Calculated properties

According to r2SCAN meta-GGA, N≡Ge3 in place of •Ge≡Ge3 near the (001) Ge/Al2O3 interface (0.3 Å into the Ge from interface 1, the upper (001) face of Ge against Al2O3) (remark: one site in one model; includes a wider rearrangement of the stack; not checked against measurements) has a passivation reaction energy (negative if exothermic) exchanging atoms with N2 molecules and Ge (Fermi level at mid-gap of Ge) of 1.63 eV.